Computed values

Within G0W0@ωB97X-D3(BJ)//ωB97X-D3(BJ), gaseous Se(OiPr)2 (name: diisopropoxoselenium) (remark: not checked against measurements) is found to have a binding energy of occupied level 17 (counted from the highest, with levels of like energy grouped) of 21.6 eV, a binding energy of occupied level 18 (counted from the highest, with levels of like energy grouped) of 22.5 eV, a binding energy of occupied level 19 (counted from the highest, with levels of like energy grouped) of 24.6 eV, a binding energy of occupied level 20 (counted from the highest, with levels of like energy grouped) of 25.0 eV, a binding energy of occupied level 21 (counted from the highest, with levels of like energy grouped) of 30.7 eV and a binding energy of occupied level 22 (counted from the highest, with levels of like energy grouped) of 31.5 eV.
gaseous i-C3F7CN (name: heptafluoroisobutyronitrile) was studied in G0W0@ωB97X-D3(BJ)//ωB97X-D3(BJ) (remark: not checked against measurements), where its binding energy of occupied level 17 (counted from the highest, with levels of like energy grouped) equals 27.8 eV, its binding energy of occupied level 18 (counted from the highest, with levels of like energy grouped) equals 29.7 eV and its binding energy of occupied level 19 (counted from the highest, with levels of like energy grouped) equals 39.5 eV.